At the DFT (r2SCAN) level, Rb3Cd4P2F5 [I4/mmm] shows a G of 29 GPa and an E of 75 GPa.
According to DFT (r2SCAN), LiRh2Al [Fm-3m] has a G of 77 GPa and an E of 200 GPa.